Simulation summary

[r²SCAN+rVV10] amorphous Si0.8Mg0.2O0.92N0.59 (remark: a learned potential made the glass): density = 2.777 g/cm³, Young's modulus = 140 GPa, mean coordination of the cations = 4.15, mean bond length = 1.773 Å, formation energy = -2.16 eV/atom
[r²SCAN+rVV10] amorphous Al0.45Si0.39B0.16O0.78N0.61 (remark: a learned potential made the glass): density = 2.858 g/cm³, Young's modulus = 161 GPa, mean coordination of the cations = 4.00, mean bond length = 1.737 Å, formation energy = -2.12 eV/atom
[a learned potential] amorphous SiO2–Al2O3 (73.4 mol% SiO2, 26.6 mol% Al2O3): density = 2.404 g/cm³, number density = 71.79 atoms/nm³, mean coordination of the cations = 4.095
[r²SCAN+rVV10] amorphous Ge20As36Te44 (at.%) (remark: a learned potential made the glass): density = 5.253 g/cm³, Young's modulus = 24.0 GPa, mean coordination = 2.78, mean bond length = 2.591 Å, formation energy = 0.0838 eV/atom
[r²SCAN+rVV10] amorphous Al64Y19La17 oxide (remark: a learned potential made the glass): density = 4.264 g/cm³, Young's modulus = 117 GPa, mean coordination of the cations = 5.25, mean bond length = 2.080 Å, formation energy = -3.45 eV/atom
[r²SCAN+rVV10] amorphous SiO2–B2O3–ZnO (65.9 mol% SiO2, 22 mol% B2O3, 12.2 mol% ZnO) (remark: a learned potential made the glass): density = 2.351 g/cm³, Young's modulus = 51.6 GPa, mean coordination of the cations = 3.66, mean bond length = 1.584 Å, formation energy = -2.71 eV/atom
[r²SCAN+rVV10] amorphous HfO2–Y2O3–Al2O3 (83 mol% HfO2, 12.9 mol% Y2O3, 4.1 mol% Al2O3) (remark: a learned potential made the glass): density = 8.154 g/cm³, Young's modulus = 126 GPa, mean coordination of the cations = 6.23, mean bond length = 2.131 Å, formation energy = -3.73 eV/atom
[r²SCAN+rVV10] amorphous Si6As6Sb31Se57 (at.%) (remark: a learned potential made the glass): density = 4.799 g/cm³, Young's modulus = 16.6 GPa, mean coordination = 2.58, mean bond length = 2.564 Å, formation energy = -0.205 eV/atom
[r²SCAN+rVV10] amorphous Hf0.87La0.13O0.95N0.66 (remark: a learned potential made the glass): density = 9.445 g/cm³, Young's modulus = 145 GPa, mean coordination of the cations = 6.01, mean bond length = 2.188 Å, formation energy = -2.88 eV/atom
[r²SCAN+rVV10] amorphous ZnO-In2O3-Ga2O3 (molar ratio 77.3:14.7:8) (remark: a learned potential made the glass): density = 5.875 g/cm³, Young's modulus = 97.4 GPa, mean coordination of the cations = 4.51, mean bond length = 2.022 Å, formation energy = -1.66 eV/atom
[a learned potential] amorphous Ga12As11.5Sb24Se52.5 (at.%): density = 5.039 g/cm³, number density = 34.62 atoms/nm³, mean coordination = 2.867
[r²SCAN+rVV10] amorphous In2O3–SiO2–WO3 (39.9 mol% In2O3, 42 mol% SiO2, 18.2 mol% WO3) (remark: a learned potential made the glass): density = 5.561 g/cm³, Young's modulus = 76.8 GPa, mean coordination of the cations = 5.05, mean bond length = 1.981 Å, formation energy = -2.22 eV/atom